| formula | case | functional | Hirshfeld charge on the Mn atom [e] | Hirshfeld spin population on the Mn atom |
|---|---|---|---|---|
| gaseous MnCp(CO)2(OH2)⁻ | doublet, in loosely held pieces, anion of: aquadicarbonyl(cyclopentadienyl)manganese | ωB97X-D3(BJ) | -0.03 | 1.23 |